VLaGe (space group P4/nmm) by r2SCAN meta-GGA → formation energy from the elements -0.6 eV per atom
Zn3HgRh2U3 (space group P-62m) by r2SCAN meta-GGA → largest atomic magnetic moment 2.22 μB, magnetization 0.00 T, spin polarization ratio at the Fermi energy (absolute value) 0.0 %, ferromagnetic stabilization energy relative to the lowest competing magnetic order -12 meV per magnetic atom
AgNaRb2Te2 (space group P-4m2) by DFT (PBE) → crystal density 4.34 g/cm³, E_compound − E_competing phases 0 meV atom⁻¹, cohesive energy 2.48 eV per atom
ZrTh2Te7 (space group P2_1/m), non-spin-polarized by r2SCAN+rVV10 → cell volume per atom 31 Å³/atom
AlInN2 (space group Pmc2_1) by r2SCAN meta-GGA → calculated minimum direct band gap 1.78 eV [expt.: Al0.5In0.5N (alloy, wurtzite, P63mc): optical gap = 2.56 eV (film, sputtered on sapphire, degenerate n-type 10^20-10^21 cm-3, Burstein-Moss shifted)]
europium(II) phosphate (Eu3(PO4)2) (space group R-3m) by DFT (PBEsol) → f-electron excitation energy to the unoccupied bands in the Hubbard-I approximation 2.9 eV
TiSr2GeO6 (space group Fm-3m) by G₀W₀@r2SCAN → smallest vertical quasi-particle gap at the G₀W₀ level with an r²SCAN reference 4.84 eV, direct QP gap minus fundamental QP gap (G_0W_0 from r2SCAN) 0.00 eV
Bi3CaO4Br3 (space group I4mm) by HSE06 hybrid DFT → calculated electronic band gap 1.8 eV
Ru2RbO5F (space group I-4m2) by r2SCAN meta-GGA → total magnetic moment per atom 0.0 Bohr magnetons per atom
Cs2MnP2O7 (space group Pmmn), bands: r2scan by r2SCAN meta-GGA → frontier d-electron bandwidth W 3.10 eV, maximum hopping amplitude t_max of the frontier d bands 0.150 eV, variation in orbital energy among the frontier d orbitals 2.73 eV
VMnF6 (space group P4_2nm) by r2SCAN+U → crystal density 3.39 g/cm³, E_compound − E_competing phases 33 meV atom⁻¹
Th2LaO4N (space group R3m) by an optimally tuned hybrid (PBE-based, with a spin-orbit correction) → offset of the lowest direct gap above the band gap, calculated with the optimally tuned hybrid 0.01 eV
LuCsF4 (space group P-3m1) by r2SCAN+rVV10 → calculated electronic band gap 6.8 eV
Heusler Pd2MnSb (space group Fm-3m) by DFT (PBE) → formation energy from the elements -0.3 eV per atom
CeMgPt (space group P-62m) by r2SCAN meta-GGA → formation energy from the elements -0.9 eV per atom
Y2CaTe2Se2 (space group P2/m) by HSEsol → cell volume per atom 31 Å³/atom
Mg16LaLi12 (space group I-43m) by r2SCAN meta-GGA → formation energy from the elements 0.0 eV per atom
matlockite-type strontium fluorobromide by r2SCAN+rVV10 → crystal density 4.81 g/cm³, E_compound − E_competing phases -76 meV atom⁻¹, cohesive energy 4.87 eV per atom
CuLuBaS3 (space group Cmcm), temperature: 300 by Boltzmann equation in PET-MAD, on a structure that the potential relaxed and DFT didn't → relative weight of the Wigner coherence term in κ_lat at 300 K (BTE with an ML interatomic potential) 4 %, four-phonon scattering fraction for heat-carrying phonons at 300 K (BTE, MLIP) 11 %, phonon mean-free-path at a normalised accumulated thermal conductivity of 0.5 at 300 K (Peierls–Boltzmann equation, ML interatomic potential) 23.0 nm
Cd3Bi6Te2Cl8 (space group C2/m) by HSE06 hybrid DFT → calculated electronic band gap 1.3 eV
Hg2CuCsSe3 (space group P4_2/mmc) by HSE06 hybrid DFT → calculated electronic band gap 0.0 eV
MnPtO4 (space group Fdd2) by r2SCAN meta-GGA → crystal density 8.73 g/cm³, E_compound − E_competing phases 15 meV atom⁻¹, cohesive energy 4.68 eV per atom
FeNiBa2O6 (space group P4/mmm) by r2SCAN meta-GGA → cell volume per atom 12 Å³/atom
Be2Os (space group P-62m) by DFT (PBE) → total magnetic moment per atom 0.0 Bohr magnetons per atom
KPH2 (space group P21/m) by r2SCAN meta-GGA → total magnetic moment per atom 0.0 Bohr magnetons per atom
InKGe2O6 (space group C2/c) by r2SCAN meta-GGA → cell volume per atom 13 Å³/atom
Pd3MnS4 (space group P-43n) by r2SCAN meta-GGA → cell volume per atom 18 Å³/atom
Sr5CaSn3 (space group Imm2) by DFT (PBE) → crystal density 3.66 g/cm³, E_compound − E_competing phases 53 meV atom⁻¹, cohesive energy 2.76 eV per atom
Pa4CoEr2O14 (space group C2/m) by r2SCAN+U → cell volume per atom 12 Å³/atom
AgBaP (space group P6_3/mmc) by a learned potential, quasi-harmonic to first order, on a structure that the potential relaxed and DFT didn't → thermal expansion coefficient along the c axis at 300 K from a machine-learned potential 16.4 ppm/°C
Tl3VO4 (space group P63mc) by HSE06 hybrid DFT → calculated electronic band gap 2.8 eV
MnVTi (space group Cmcm), double counting: fixed, kelvin: 600 by PBEsol+DMFT at 600 K with a fixed double counting → relative DMFT spectral weight of the magnetic ions at the poorer gap edge (taken as 0 for no gap or a gap set by a wide band) 0.0 %, mean long-time local moment on manganese in dynamical mean-field theory 0.3 μB